DFT results

| Crystal | Symmetry | Functional | Result |
|---|---|---|---|
| CrP2O6 | C2/c | r2SCAN+U | electron mass (at 10° from the normal to the bc plane) 26 m_e; electron mass (along b) 48 m_e |
| Li2CuHfO4 | I-4m2 | r2SCAN meta-GGA | electron mass (in the ab plane) 2.0 m_e |
| Sr2CrMoO6 | C2/m, monoclinic | r2SCAN+U | electron mass (at 10° from the normal to the bc plane) 2.8 m_e; electron mass (at 10° from c) 3.6 m_e; electron mass (along b) 3.8 m_e |
| Ra2ThO4 | Pbam, orthorhombic | r2SCAN meta-GGA | electron mass (along c) 0.36 m_e; electron mass (along b) 0.57 m_e; electron mass (along a) 0.69 m_e |